When Nb Σ3(112) with B is calculated with DFT-PBE, the boundary energy is -0.096 J/m², the segregation energy is -0.496 eV per solute, the segregation energy of the least bound solute is -0.496 eV and the boundary expansion is 0.367 Å.